[HISS] alpha-molybdic oxide, Fe incorporated on the Mo sublattice, 25% Fe: calculated gap between the highest occupied and lowest unoccupied levels = 1.371 eV, cell spin magnetic moment = 2 Bohr magnetons, maximum local spin moment = 1.941 Bohr magnetons
[DD-RSH-CAM] Sb2Se2Te (No. 160), Re incorporated on the Sb sublattice (next to 6 Se), 12.5% Re (remark: doubtful: the moment doesn't fit the electron count, so bands are partly filled on this k-mesh): calculated gap between the highest occupied and lowest unoccupied levels = 0.000 eV, cell spin magnetic moment = 0.996 Bohr magnetons, maximum local spin moment = 0.761 Bohr magnetons
[evGW0@r²SCAN] FeNa4O3 (No. 9), neutral H in an interstitial position, 48-atom cell: calculated gap between the highest occupied and lowest unoccupied levels = 1.267 eV
[PBEsol] Sn3Pd12Pt (No. 123), Cu incorporated on the Pd sublattice (site 2 of 5), 1 in 24: calculated gap between the highest occupied and lowest unoccupied levels = 0.000 eV
[HSE06] tritin tetraoxide (Sn3O4) (No. 14), Au incorporated on the Sn sublattice (3-fold site), 1 in 12: calculated gap between the highest occupied and lowest unoccupied levels = 0.000 eV
[r²SCAN] YbMnSb2 (P4/nmm): calculated gap between the highest occupied and lowest unoccupied levels = 0.000 eV
[r²SCAN] CuRaB2O5 (No. 5), Au incorporated on the Cu sublattice, 1 in 6 (remark: doubtful): calculated gap between the highest occupied and lowest unoccupied levels = 1.024 eV
[r²SCAN+D4] Ga4In4As7Sb (No. 6), neutral vacant Ga site (site 1 of 4), 32-atom cell: calculated gap between the highest occupied and lowest unoccupied levels = 0.000 eV
[PBEsol] ZnHg2Cd3Te6 (No. 1), neutral Zn-on-Cd antisite (site 2 of 3), 36-atom cell: calculated gap between the highest occupied and lowest unoccupied levels = 0.160 eV
[LDA] V2Te9 (No. 15): calculated gap between the highest occupied and lowest unoccupied levels = 0.101 eV
[RS-DDH] ZnBF5 (No. 15), Au incorporated on the Zn sublattice, 1 in 4: calculated gap between the highest occupied and lowest unoccupied levels = 6.683 eV, cell spin magnetic moment = 1 Bohr magnetons, maximum local spin moment = 0.650 Bohr magnetons
[r²SCAN] GaInAsSb (No. 25), neutral As-on-Ga antisite (site 1 of 3), 24-atom cell: calculated gap between the highest occupied and lowest unoccupied levels = 0.000 eV
[r²SCAN+rVV10] wurtz-kesterite ZnAg2SiS4, Bi incorporated on the S sublattice (site 4 of 4), 1 in 16: calculated gap between the highest occupied and lowest unoccupied levels = 0.632 eV
[r²SCAN] Al2Ga2NP3 (No. 156), neutral N-on-Al antisite (next to 4 P), 32-atom cell: calculated gap between the highest occupied and lowest unoccupied levels = 0.000 eV
[vdW-DF] GaIn5Sb6 (No. 3), neutral Ga-on-In antisite (site 3 of 3), 24-atom cell: calculated gap between the highest occupied and lowest unoccupied levels = 0.000 eV
[HSE06] Pt2Sn2TiSe10 (No. 156), Sb incorporated on the Pt sublattice (site 1 of 2), 1 in 6: calculated gap between the highest occupied and lowest unoccupied levels = 0.000 eV
[revTPSS] HgCd3Se3Te (No. 156), neutral Cd interstitial, 32-atom cell: calculated gap between the highest occupied and lowest unoccupied levels = 0.023 eV
[LDA] ordered In0.75Ga0.25Sb (No. 121), neutral vacant Ga site, 40-atom cell: calculated gap between the highest occupied and lowest unoccupied levels = 0.000 eV
[HISS] nickel(II) diselenite (NiSe2O5) (No. 15), Fe incorporated on the Ni sublattice, 1 in 4: calculated gap between the highest occupied and lowest unoccupied levels = 4.388 eV, cell spin magnetic moment = 2 Bohr magnetons, maximum local spin moment = 3.640 Bohr magnetons
[r²SCAN] Al3NPAs (P1), Sb substituting for P (site 2 of 2), 1 in 8: calculated gap between the highest occupied and lowest unoccupied levels = 0.000 eV
[HSE06] ilmenite-type nickel titanium oxide, Ba incorporated on the Ti sublattice, 1 in 8 (remark: not the ground state): calculated gap between the highest occupied and lowest unoccupied levels = 1.686 eV, cell spin magnetic moment = 14 Bohr magnetons, maximum local spin moment = 1.741 Bohr magnetons
[rev-vdW-DF2] PtSSe (No. 12), Te incorporated on the Se sublattice (site 1 of 2), 1 in 8: calculated gap between the highest occupied and lowest unoccupied levels = 0.131 eV
[HSE06] TbNaS2 (No. 166): calculated gap between the highest occupied and lowest unoccupied levels = 3.000 eV, maximum local spin moment = 5.899 Bohr magnetons
[LDA] InAgSSe (No. 24), Ga incorporated on the In sublattice, 1 in 8: calculated gap between the highest occupied and lowest unoccupied levels = 0.040 eV
[MS0] Al3GaIn2Sb6 (No. 25), Sn incorporated on the Al sublattice (site 1 of 2), 1 in 6: calculated gap between the highest occupied and lowest unoccupied levels = 0.000 eV
[LDA] Al4Y4O11 (No. 6), neutral Al interstitial, 38-atom cell: calculated gap between the highest occupied and lowest unoccupied levels = 0.363 eV
[r²SCAN] t-hafnium dioxide, W incorporated on the Hf sublattice, 6.25% W: calculated gap between the highest occupied and lowest unoccupied levels = 1.996 eV
[HISS] ZrVO4 (P2/c): calculated gap between the highest occupied and lowest unoccupied levels = 3.635 eV, maximum local spin moment = 0.840 Bohr magnetons
[r²SCAN+rVV10] MoWSn2S8 (No. 187), Cl incorporated on the S sublattice (site 2 of 4), 12.5% Cl: calculated gap between the highest occupied and lowest unoccupied levels = 0.000 eV
[PBEsol] LN (LiNbO3) (No. 6), N incorporated on the O sublattice (2-fold site), 1 in 18: calculated gap between the highest occupied and lowest unoccupied levels = 0.282 eV
[HSE06] IrLi2Na2O4 (No. 12), neutral vacant O site (3-fold site), 27-atom cell: calculated gap between the highest occupied and lowest unoccupied levels = 1.341 eV, cell spin magnetic moment = 3 Bohr magnetons, maximum local spin moment = 0.723 Bohr magnetons
[PBEsol] Ga3B2P5 (No. 160), neutral vacant B site (site 2 of 2), 30-atom cell: calculated gap between the highest occupied and lowest unoccupied levels = 0.000 eV